Calculated properties

Task: estimate the harmonic transition-state theory on rev-vdW-DF2 result for the reaction Ru(cymene)(chd)* → Ru(cymene)* + chd* on Ru(10-15) precovered with 0.6 cymene per nm² (1.69 nm² cell, chd: 1,3-cyclohexadiene, cymene: p-cymene) (remark: this method missed its lab check on clean surfaces' barriers; an adsorbate's ring lies on the surface, and has nearly left its metal; it may split as it lands; the barrier may be far too high, as the path may not begin at the reactant's lowest pose; the layer rearranges into a higher form than its reference, and a lower one may exist; close to its periodic image, so may depend on the cell's size; the search may have missed a lower arrangement of the layer; may be too fast, as any rise to the separated fragments isn't counted).
Answer: log₁₀ of the forward rate constant k_f (s⁻¹) at 200 °C 2.9, log₁₀ of the forward rate constant k_f (s⁻¹) at 300 °C 4.8 and log₁₀ of the forward rate constant k_f (s⁻¹) at 400 °C 6.1

Q: What does harmonic transition-state theory on r2SCAN+rVV10//rev-vdW-DF2 give for the reaction Rh(CH2CHCH2)(CO)2* + H* → Rh(CO)2* + CH3CHCH2* on Rh(211) precovered with 11.2 H per nm² (1.07 nm² cell) (remark: the same calculation in rev-vdW-DF2 missed its lab check on clean surfaces' barriers; the layer rearranges into a higher form than its reference, and a lower one may exist; the barrier may be too low, as DFT didn't follow the whole path; DFT didn't follow the whole path; the slab's lower magnetic state isn't used; may be too fast, as any rise to the separated fragments isn't counted)?
A: The log10 of the forward rate constant in s⁻¹ at 200 °C, per site at unit coverages is 3.1, the log10 of the forward rate constant in s⁻¹ at 300 °C, per site at unit coverages is 5.0 and the log10 of the forward rate constant in s⁻¹ at 400 °C, per site at unit coverages is 6.3.